rev-vdW-DF2 predicts that monoclinic Pd$_{4}$Te$_{3}$SeBr$_{8}$ (Cm, No. 8) has a hole mass (harmonic mean over directions) of 0.653 m_e.